Calculated properties

Q: What does r2SCAN meta-GGA give for GB diffusion of P in fcc Cu, Σ9 (221)[1-10] symmetric tilt boundary (remark: this method missed its lab check)?
A: The segregation energy from the Cu lattice interior, most stable bulk site as reference (negative = stable segregation) is -0.60 eV.